First-principles data

| compound | space group | theory | remark | result |
|---|---|---|---|---|
| Co21Ga2B6 | Fm-3m | HISS | doubtful: the cells may be in different spin or electronic states, so their differences needn't come from the stated change | average DOS within approximately ±0.4 eV of the Fermi level 0.315 states/eV per atom; spin polarisation in the vicinity of the Fermi level -48.21 %; largest atomic spin magnetic moment 2.338 Bohr magnetons |
| BiZr$_2$Sc$_2$As | I4mm, No. 107 | DFT-PBEsol | - | average DOS within approximately ±0.4 eV of the Fermi level 0.832 states/eV per atom |